DFT results

r2SCAN run on C (Fd-3m), B on C's site next to a vacancy of C, net spin 0 μB at charge +1 and 1 μB at charge 0 finished: configuration-coordinate difference ΔQ between the q = +1 and q = 0 equilibrium geometries = 0.34 amu^½ Å, maximum atomic displacement between charge states +1 and 0 = 0.04 Å
LDA on rescaled PBEsol geometries run on Co (P6_3/mmc), (10-12) slab, unreconstructed stepped surface, (10-11) terraces with closely spaced top two planes, edge termination second lowest in PBEsol energy, with 7-fold coordinated Co as its least coordinated atom (remark: not checked against measurements) finished: surface energy = 3.30 J/m² [experiment: Co (phase not stated): mean surface energy 1.95 J/m² (at melting point)]
rev-vdW-DF2//r2SCAN+rVV10 run on 5-fold site on the ScF3(100) surface, ligand transfer F* + AlCl(CH3)2 → Cl* + AlF(CH3)2, which hands Cl to a top Sc atom (originally bonded to 5 F; already with 1 Cl in place of as many F), 1.62 nm² surface cell (remark: not checked against measurements; other bonds change too) finished: ΔE from the most strongly bound state found to the isolated products = 2.27 eV
r2SCAN run on amorphous gallium-zinc oxide (1:1 Ga:Zn), O atom (bonded to 1 Ga and 3 Zn; 3.34 Å from the defect) at an O vacancy holding two H (charge +2; as one H on metal and a hydroxyl; the missing O was bonded to 2 Ga and 1 Zn; nearest metals Ga at 1.5 Å, Zn at 2.4 Å, Ga at 2.5 Å, Zn at 3.1 Å and Zn at 3.3 Å) (remark: not checked against measurements; a learned potential made the glass; without the cell's charged background, about 0.2 eV higher per unit of positive charge; with the core hole its sign may differ) finished: initial-state O 1s core-level binding energy shift relative to the O average in the defect-free film = 0.41 eV, initial-state O 1s core-level shift (CLS) from the same atom's binding energy in the pristine structure = 0.26 eV
harmonic transition-state theory on rev-vdW-DF2 run on reaction HCN* → CN* + H* on Al-terminated D023-ZrAl3(110) (remark: this method missed its lab check on barriers) finished: decadic logarithm of the forward rate coefficient in s⁻¹ at 200 °C = 3.1, decadic logarithm of the forward rate coefficient in s⁻¹ at 300 °C = 5.0, decadic logarithm of the forward rate coefficient in s⁻¹ at 400 °C = 6.3, log10(k_rev/s⁻¹) at 300 °C, per site at unit coverages = 6.2, reactive sticking coefficient at 300 °C (log10) = 0.0
r2SCAN run on amorphous phase of In-Ga-Zn-O with 4:1:1 cation stoichiometry, In atom (bonded to 4 O at 2.00 to 2.10 Å), no defects, quench #7 (remark: such values missed their lab check, which had only other elements; a learned potential made the glass) finished: ¹¹⁵In quadrupolar coupling constant C_Q = 201 MHz, η (EFG) = 0.62
r2SCAN+rVV10 run on glassy Y2Si2O7, one H2 molecule, at rest in the lowest-energy site of one cell, centered 2.57 Å from the nearest atom of the pristine glass, shortest contact H–O 2.24 Å (remark: a learned potential made the glass) finished: net charge of the molecule from Bader analysis = -0.02 e, guest molecule bond length = 0.753 Å, max. glass-atom displacement = 0.08 Å, E_strain (glass) = 0.03 eV
r2SCAN on r2SCAN+rVV10 geometries run on clean surface of Al2O3 in the amorphous phase, O atom (in CH3O; bonded to C, and to Al of the surface; accepting an H bond from O) of reacted MeOH (split into CH3O (on Al) and H (on O)), adsorbed at an areal density of 0.90/nm² (remark: one small patch, and a learned potential made the glass; other products may be lower) finished: Bader charge on O in the ground state = -1.37 e, QTAIM charge of O in the presence of the core hole, including the hole's charge = -0.76 e, change in adsorbate Bader electron population from the ground state to the core-hole state (overestimates electron transfer) = 0.17
RPBE//rev-vdW-DF2 run on CH3CH2I* on Ru(0001) at an acac precoverage of 2.5 nm⁻², 1.59 nm² cell, acac: acetylacetonate (remark: the same calculation in rev-vdW-DF2 missed its lab check on clean surfaces; the clean surface's cell may differ in width) finished: ΔΔE_ads vs. clean surface (positive = weaker binding) = 1.18 eV
RPBE ΔSCF on r2SCAN+rVV10 geometries run on Ir(111) surface with a 1/4 ML (2×2) oxygen overlayer in fcc hollow sites, C atom (in CO; bonded to O, and to O of the surface) of reacted Cr(CO)6 (split into C4CrO4 (on Ir), CO2 (with O from the slab, with no bond to the surface) and CO (on Ir)), adsorbed at an areal density of 0.98/nm² (remark: not checked against measurements; other products may be lower) finished: C 1s BE shift (adsorbate-free surface WF added, ref. C bound to O and Cr in Cr(CO)6 gas) = 0.96 eV
HSE06 (partly with r2SCAN force constants) + T-matrix and Boltzmann transport run on ZnInGaO4 (R3m), Ag_{Zn}, ordered host, defect charge +1, defect density 1E20/cm³, carrier scattering of phonons omitted, direction-averaged (remark: the same calculation in r2SCAN missed its lab check on dopants that give free carriers; the defect's scattering is probably a little low; the real, disordered material conducts heat much less well; probably a little high, from the phonon mesh) finished: suppression of the phonon thermal conductivity at room temperature = 26 %, extra thermal resistivity at room temperature = 14 m K/kW
r2SCAN run on quartz (SiO2) (P3_221), C_{Si}–Ge_{Si} center, total magnetization (μB): 1 for q = -1, 0 for q = -2 (remark: one charge is never the lowest (negative U); the same atoms are lower as another defect; such values missed their lab check) finished: FWHM at 0 K of the luminescence from hole capture by a centre of charge -2 = 0.62 eV
rev-vdW-DF2 run on Co/Si-terminated CoSi2(110) with adsorbed SiI3CH2CHCH2 finished: minimum adsorbate–surface C–Si distance = 1.93 Å, minimum adsorbate–surface I–Co distance = 2.68 Å, r_max(C–C), adsorbate-internal bonds = 1.53 Å, intra-adsorbate C–Si bond length = 1.88 Å, longest Si–I bond in the adsorbed species = 2.54 Å
HSE06 run on nitrogen on the oxygen site near the interface of a-Al2O3 on a-InGaZn4O7, at a depth of 0.0 Å in amorphous Al2O3 from interface 1, with 2 Al and 2 Zn nearest neighbors (remark: one site in one model; not converged with the cell's size; this method missed its lab check; includes rebonding) finished: configuration-coordinate difference ΔQ between the +1 and -1 charge states = 17.7 amu^½ Å
r2SCAN+rVV10 run on Si(111) slab with F surface coverage of 19.5 atoms per square nanometre, built from the bare (2×2) surface with adatoms and rest atoms, 1.53 nm² surface cell (remark: a rebuilt layer, which a real surface needn't reach; this method missed its lab check on level shifts) finished: vacuum level shift relative to the unmodified surface, referenced to the electrostatic potential deep in the slab = 1.22 eV
r2SCAN run on amorphous In-Ga-Zn oxide (In:Ga:Zn = 1:3:2), O atom (bonded to 1 In, 2 Ga and 1 Zn; 3.31 Å from the defect) at an O vacancy (charge +2; the missing O was bonded to 2 In, 1 Ga and 1 Zn; nearest metals Zn at 2.2 Å, In at 2.3 Å, In at 2.3 Å, Ga at 2.9 Å and Ga at 3.2 Å) (remark: not checked against measurements; a learned potential made the glass; without the cell's charged background, about 0.2 eV higher per unit of positive charge; with the core hole its sign may differ) finished: initial-state O 1s core-level binding energy shift relative to the O average in the defect-free film = 0.42 eV, initial-state O 1s core-level shift (CLS) from the same atom's binding energy in the pristine structure = 0.46 eV
r2SCAN run on amorphous phase of In-Ga-Zn-O with 3:2:1 cation stoichiometry, O atom (bonded to 1 In and 2 Ga at 1.87 to 2.11 Å), no defects, quench #5 (remark: such values missed their lab check; a learned potential made the glass) finished: electric quadrupole coupling constant C_Q of the O-17 nucleus = 5.67 MHz, η (EFG) = 0.76
HSE06 ΔSCF on r2SCAN geometries run on amorphous phase of In-Ga-Zn-O with 10:1:1 cation stoichiometry, In atom (with a share of the trapped electrons; neighbours O at 2.16, 2.21, 2.21 and 2.35 Å; nearest metal In at 3.00 Å; 1.96 Å from the defect) at an O vacancy (charge 0; the missing O was bonded to 4 In; nearest metals In at 1.7 Å, In at 2.0 Å, In at 2.5 Å, In at 2.9 Å and Zn at 3.7 Å) (remark: not checked against measurements; a learned potential made the glass) finished: In 3d core-level binding energy shift relative to the In average in the defect-free film = -0.23 eV
HSE06 on r2SCAN geometries run on amorphous In-Ga oxide (In:Ga = 3:1), O atom (bonded to 4 In; 3.24 Å from the defect) at interstitial H (charge -1; as H on metal; nearest metals In at 1.8 Å, In at 1.9 Å, In at 3.0 Å, In at 3.1 Å and In at 3.1 Å) (remark: such values missed their lab check; a learned potential made the glass; usually not the lowest form at this charge) finished: electric quadrupole coupling constant C_Q of the O-17 nucleus = -1.59 MHz
optB88-vdW//rev-vdW-DF2 run on elementary step N2O* → N2* + O* on CO-covered Mo(110) with 10.7 preadsorbed CO per nm², surface cell area 1.12 nm² (remark: not checked against measurements; an adsorbed state may be short-lived; the layer rearranges into a higher form than its reference, and a lower one may exist) finished: surface reaction energy ΔE, each adsorbate in its own cell = -2.51 eV
HSE06 run on B3 AlAs, In_{Al}–V_{Al} center, lowest-energy structure on the migration pathway (remark: a rival form or path lies close; not checked against measurements) finished: charge-state -3 relaxation volume, Fermi level pinned to the valence band edge = -0.6 Å3, relaxation volume ΔV_rel of the -3 charge state, Fermi energy at the conduction band edge = 9.7 Å3
HSE06 run on wurtzite AlN (P6_3mc), Ge_{Al}–V_{Al} center, charge -1, spin 1/2, about Cs symmetry, nucleus: Al with 4 N at 1.87 to 1.93 Å, 1.87 Å from the atom with the most spin, mean of 2 alike (remark: the isotropic part lacks core polarization) finished: aluminum-27 A-tensor principal value closest to zero = -26.6 MHz, principal ²⁷Al hyperfine coupling of second-largest magnitude = -29.2 MHz, largest-magnitude principal value of the ²⁷Al hyperfine tensor = -29.8 MHz
transition-state theory on HSE06//r2SCAN+rVV10 run on Cl adatom on single-layer 1T-SnS2 (remark: the same calculation in r2SCAN+rVV10 missed its lab check on barriers; the prefactor is assumed, and may be tenfold off) finished: hopping rate per path in the easiest direction at 25 °C = 180000 s⁻¹, hopping rate per path in the easiest direction at 100 °C = 7.4e+06 s⁻¹, hopping rate per path in the easiest direction at 250 °C = 5.5e+08 s⁻¹, hopping rate per path in the easiest direction at 400 °C = 6.4e+09 s⁻¹
HSE06 run on O-site vacancy in amorphous quaternary In–Ga–Zn–O, In:Ga:Zn = 2:1:3, site-averaged value (remark: a learned potential made the glass; not checked against measurements; the RPA puts such levels lower in energy; leaves out sites that trap nothing, so probably too deep for the whole film; some of its traps are shallow in r2SCAN, and may ionise in a larger cell) finished: transition level ε(+2/0) measured down from the CBM = -0.31 eV